Simulation summary

| Compound | Symmetry | Case | Method | Result |
|---|---|---|---|---|
| trigonal N4TiZn2Zr | P3m1 | gap: HSE06, wavelength: 248, period: 100, width: 30, height: 150 | PBEsol with the gap of HSE06, with independent particles | real part of the film's complex refractive index at 248 nm 2.71; k (film, λ = 248 nm) 1.80 |
| rhombohedral Li4LuMgP3 | R3m | - | TASK | calculated band gap 1.52 eV |
| rhombohedral C10MgSi10 | R3m | temperature: 300 | r2SCAN | lattice thermal conductivity along the most conductive direction at 300 K (BTE, r2SCAN) 135.10 W/m·K; directionally averaged lattice thermal conductivity κ_l at 300 K for a monoisotopic composition (Peierls–Boltzmann equation, r2SCAN) 122.58 W/m·K; 4-phonon to total scattering rate ratio for heat-carrying modes (phonon BTE, r2SCAN, 300 K) 4.9 %; phonon mean free path at which the normalized cumulative κ_L reaches 0.5 (BTE with r2SCAN, T = 300 K) 90.8 nm; lattice contribution to the thermal conductivity along a at 300 K (Boltzmann transport, r2SCAN functional) 135.10 W/m·K; b-axis lattice thermal conductivity at 300 K from the Boltzmann transport equation with r2SCAN 135.10 W/m·K |
| Fe8Co7Ni | Pm-3m | - | r2SCAN | ρ_calc 8.34 g/cm^3; energy relative to competing phases 21 meV atom⁻¹; E_coh 4.88 eV atom⁻¹; density of states at the Fermi level 0.54 per eV per atom |
| Co7Ni8Ga | Pmm2 | - | r2SCAN | magnetization M 1.11 μB/atom |
| tetragonal BaF4La2S2 | I4/mmm | - | r2SCAN | V/N 19.2 Å3/atom |
| trigonal AgIn3La6Se14 | P3 | - | r2SCAN | V/N 27.4 Å3/atom |
| orthorhombic Cd3Cs2Te4 | Ibam | temperature: 300 | Boltzmann equation in PET-MAD, on a structure that the potential relaxed and DFT didn't | average lattice thermal conductivity at 300 K from the Boltzmann transport equation with a machine-learned potential 0.42 W/m·K; MLIP-BTE lattice thermal conductivity κ_L in the best-conducting direction at 300 K 0.46 W/m·K; min. principal κ_L (300 K, BTE, MLIP) 0.33 W/m·K; ratio of maximum to minimum directional lattice thermal conductivity at 300 K from the Boltzmann transport equation with a machine learning interatomic potential 1.39; average lattice thermal conductivity without isotope scattering at 300 K from the Boltzmann transport equation with a machine-learned interatomic potential 0.42 W/m·K; MLIP-predicted mean relative line width of the phonon modes at 300 K from the Peierls-Boltzmann equation 4.54 % |
| trigonal K2O2Y | P-3m1 | - | r2SCAN | magnetization M 0.00 μB/atom |
| orthorhombic Cs2Ge3HfO9 | P212121 | - | r2SCANh, of the electrons alone, at long wavelengths | optical index n 1.643; double refraction 0.003 |
| monoclinic Bi3Fe2GaO9 | Cc | - | r2SCAN+U | calculated band gap 2.62 eV |
| orthorhombic HfN6Re2W (312) | Cmcm | - | r2SCAN | surface energy γ 2.62 J/m2 |